{"compound": "Al(CH3O)I adsorbed on the Al-terminated Al3Ta(110) surface", "method": "rev-vdW-DF2", "shortest bond from adsorbate Al to surface Ta [Å]": 2.62, "shortest bond from adsorbate Al to surface Al [Å]": 2.78, "shortest bond from adsorbate O to surface Al [Å]": 1.93, "C-H bond length within the adsorbate [Å]": 1.10, "Al-O bond length within the adsorbate [Å]": 1.83, "C-O bond length within the adsorbate [Å]": 1.44}